Calculated properties

Calculations on a Sn atom (in C6H18N3Sn; bonded to 3 N, and to Ti of the surface) of reacted Sn(NMe2)4 (split into C6H18N3Sn (on Ti) and C2H6N (on Ti)) on clean TiN(100) (adsorbate coverage of 0.86 per nm²) with r2SCAN+rVV10 (remark: other products may be lower) yield a min. Sn-N bond distance of 2.07 Å, a d_max(Sn–N) of 2.27 Å, a length of the Sn-Ti bond to the substrate of 2.82 Å and a height relative to the topmost heavy atom of the surface before adsorption of 2.5 Å.
Calculations on a Sn atom (bonded to 3 N and C) of gaseous tris(dimethylamido)(isopropyl)tin (Sn(iPr)(NMe2)3) (one molecule in free space) with r2SCAN+rVV10 yield a min. Sn-N bond distance of 2.03 Å, a d_max(Sn–N) of 2.04 Å and an internuclear distance of the tin-carbon bond of 2.17 Å.
With r2SCAN+rVV10, we obtain for a Sn atom (in a molecule with no bond to the surface; bonded to 4 N) of intact adsorbed Sn(NMe2)4 on amorphous SiO2 with 4.1 Si-CH3 per nm² (coverage 0.69 per nm²) (remark: one small patch, and a learned potential made the glass) a min. Sn-N bond distance of 2.02 Å, a d_max(Sn–N) of 2.03 Å and a height relative to the topmost heavy atom of the surface before adsorption of 1.8 Å.
Calculations on a Sn atom (in C8H25N4Sn; bonded to 4 N, and to 2 O of the surface) of reacted Sn(NMe2)4 (turned into C8H25N4Sn (with H from the slab, on Hf and O)) on amorphous HfO2 with a surface OH density of 6.7 nm⁻² (adsorbate coverage of 0.84 per nm²) with r2SCAN+rVV10 (remark: one small patch, and a learned potential made the glass; other products may be lower) yield a min. Sn-N bond distance of 2.07 Å, a d_max(Sn–N) of 2.28 Å, a shortest adsorbate–surface Sn–O distance of 2.15 Å, a Sn-O bond length to surface (max) of 2.17 Å and a height relative to the topmost heavy atom of the surface before adsorption of 0.3 Å.
Calculations on a Sn atom (in C6H18N3Sn; bonded to 3 N, and to Ir of the surface) of reacted Sn(NMe2)4 (split into C6H18N3Sn (on Ir) and C2H6N (on Ir)) on bare Ir(111) slab (adsorbate coverage of 0.98 per nm²) with r2SCAN+rVV10 (remark: other products may be lower) yield a min. Sn-N bond distance of 2.06 Å, a d_max(Sn–N) of 2.18 Å, a length of the Sn-Ir bond to the substrate of 2.54 Å and a height relative to the topmost heavy atom of the surface before adsorption of 2.4 Å.